Relaxed structures from a DFT study of the gas-phase oxidative addition Cu(acac) + H2O → CuH(acac)(OH); acac: acetylacetonate

They can include metastable forms and fragments. Learned potentials proposed many of the starting structures.

A free molecule (5 C, 1 Cu, 9 H and 3 O atoms, singlet), relaxed in ωB97X-D3(BJ):
18
pbc="F F F"
Cu 1.922 -0.44 0.766
C -1.88 1.114 1.71
H -1.548 2.084 2.11
H -2.095 0.464 2.571
H -2.792 1.253 1.115
C -0.752 0.508 0.912
O 0.326 0.318 1.543
C -0.953 0.195 -0.454
H -1.929 0.404 -0.889
C 0.023 -0.364 -1.278
C -0.292 -0.66 -2.723
H 0.412 -0.107 -3.364
H -0.131 -1.733 -2.912
H -1.322 -0.39 -2.991
O 1.223 -0.674 -0.936
H 3.163 -0.977 0.353
O 2.858 -0.341 2.262
H 3.767 -0.654 2.206
